According to r²SCAN, the Zn$_\text{Fe}$ defect (11-fold site) in MgFe$_6$P$_4$ (magnesium iron phosphide) (#187) (dopant: Zn, 8.33%) (remark: doubtful) has a density of states within about 0.4 eV of the Fermi level of 0.545 states/eV per atom, a spin polarisation near the Fermi level of -14.67 %, a net spin moment of the cell of 7.619 μB and a largest spin moment on one atom of 2.572 μB.
According to r2SCAN+SOC, the Mo-W-Rh-Al compound MoWRh$_6$Al$_4$ (#139) has a formation energy of -0.80 eV/atom.